DFT results

| Crystal | Space group | System | Functional | Remark | Effective mass of electrons [m0] |
|---|---|---|---|---|---|
| C4H4Cl2 | P-1 | at 3 GPa | PBEsol+D3 | - | 0.96 |
| CCl3F3Ge | C2/m | - | r²SCAN+D3(BJ) | doubtful | 2.37 |
| CdSiP2 | I-42d | +1.5% biaxial strain in the (001) plane | OFR2 | - | 0.36 |
| tetragonal Rb2TeCl4Br2 | I4/mmm | +1.6% axial strain along [110] at fixed cross-section | r2SCAN | - | 0.54 |
| rhombohedral SrMg2Bi2O8 | R-3 | - | AM05 | - | 0.30 |
| monoclinic Ta2O5 | C2/m | ε_biax = -2.25% in the (010) plane | LAK | - | 0.72 |
| LaLiCdAs2 | P3m1 | -0.75% biaxial strain in the (0001) plane | mTASK | - | 0.57 |
| monoclinic C7H4I2Se | P2_1/m | lattice fixed to that of C7H4Br2Se | HSE06+D3(BJ) | - | 1.54 |
| tetragonal Li2BaSnO4 | I-42m | - | LDA | - | 0.44 |
| orthorhombic MgZn5O6 | C222 | ε_biax = +1.6% in the (010) plane | r2SCAN | - | 0.22 |
| monoclinic Au2HgSnSSe3 | Cm | - | r2SCAN | - | 0.33 |
| rhombohedral Ga3Al2P4As | R3m | - | PBEsol | - | 0.35 |
| tetragonal LiNaSO4 | I-4 | - | PBEsol | - | 0.61 |
| monoclinic Be4Mg2SeTe5 | Cm | - | BEEF-vdW | doubtful | 0.41 |
| monoclinic CaNbVO6 | Cm | shear strain of +4.5% between the [010] and [100] directions | PBEsol | doubtful | 2.47 |
| rhombohedral Ba2SnI6 | R-3m | - | r²SCAN+rVV10 | - | 0.48 |